DFT results

With r2SCAN with HSE06 band edges, we obtain for a Mn_Ga center in β-Ga2O3 (C2/m) (at the 4i position with 6 O nearest neighbours, average bond length 2.00 Å, under the growth conditions giving the lowest formation energy, Δμ(Mn) = -2.46 eV, Δμ(Ga) = -2.34 eV vs. the elemental references) (remark: not checked against measurements) a formation energy E_f of the defect with charge +1 for a Fermi level at the top of the valence band of -2.39 eV, a formation energy E_f of the defect with charge 0 for a Fermi level at the top of the valence band of 0.30 eV, a formation energy E_f of the defect with charge -1 for a Fermi level at the top of the valence band of 3.99 eV and a formation energy (E_F = E_g/2) of -0.29 eV. With r2SCAN+rVV10, we obtain for the reaction O-H* + HfCp2Cl2 → O-Hf(C5H5)2Cl* + HCl (HfCp2Cl2 = dichlorobis(cyclopentadienyl)hafnium) on Cu2O(100) with a bridging OH density of 5.6 nm⁻², as a model of the native oxide on Cu (1.43 nm² supercell) (remark: this method missed its lab check on barriers) an activation barrier from the adsorbed state of 0.63 eV and an E_TS − E(separated reactants) of -0.64 eV. With transition-state theory on ωB97M-V//r2SCAN+rVV10, we obtain for the etch step (*O)3Si(OH) + H2O(g) → (*O)2Si(OH)2 + *OH (H2O breaking the Si-O back bond) on amorphous SiO2 with 4.1 OH per nm² (at a site where one Si atom starts bonded to O at 1.60, O at 1.63, O at 1.64, O at 1.64 Å, 1.45 nm² cell) (remark: r2SCAN+rVV10 missed its lab check on barriers; a higher saddle may lie on the way; one patch of a glass that a learned potential made; one site of one small amorphous model; the surface is metastable, as it has a lower form) a log10 of the reaction rate per free site (s⁻¹) from the gas at 1 Torr and 25 °C of -16.3, a log10 of the reaction rate per free site (s⁻¹) from the gas at 1 Torr and 250 °C of -8.6, a log10 of the reaction rate per free site (s⁻¹) from the gas at 1 Torr and 600 °C of -4.4, a log10 of the rate coefficient in s⁻¹ for crossing the activation barrier from the adsorbed state, 25 °C of -14.1, a log10 of the rate coefficient in s⁻¹ for crossing the activation barrier from the adsorbed state, 250 °C of -2.7 and a log10 of the rate coefficient in s⁻¹ for crossing the activation barrier from the adsorbed state, 600 °C of 3.3. Calculations on one impact of a neutral 15 eV Ar atom on rearranged amorphous Si3N4 with NH2 and NH groups (incident along the normal, aimed at a point 0.1 Å from the middle of the widest gap between the top atoms, on a line that passes 1.87 Å from H 2.1 Å below the top and 0.54 Å from N 3.1 Å below the top, slab at 0 K) with r2SCAN molecular dynamics (remark: the total energy wasn't well conserved; one trajectory, not a mean; a learned potential made the glass) yield a peak recoil kinetic energy of any single Si atom in the slab of 0.85 eV, a peak recoil kinetic energy of any single N atom in the slab of 4.60 eV and a peak recoil kinetic energy of any single H atom in the slab of 0.40 eV.